First-principles data

formula & method & remark & Al-I distance in the transition state (breaking bond) [Å] & magnitude of the transition state's imaginary frequency (rigid slab) [cm-1] & net Bader charge on the adsorbate in the transition state [e] & zero-point correction to the forward barrier [eV] \\
\hline
the reaction AlH2I* → AlH2* + I* on Al/Rh-terminated RhAl(110) & rev-vdW-DF2 & the barrier may be far too high, as the path may not begin at the reactant's lowest pose; the saddle is mainly another motion than the bond's breaking & 2.54 & 41 & 0.30 & 0.01 \\